Simulation summary

According to r2SCAN ΔSCF, an O atom (neighbours Ga at 1.86 Å (which has 4 O), Zn at 1.94 Å (4 O), In at 2.21 Å (6 O)) in InGaZnO₄ (amorphous, low density, 5.24 g/cm³) (no defects, quench #5) (remark: not checked against measurements; a learned potential made the glass) has a core-level O 1s binding-energy shift (relative to its element's mean in the defect-free film) of -0.09 eV.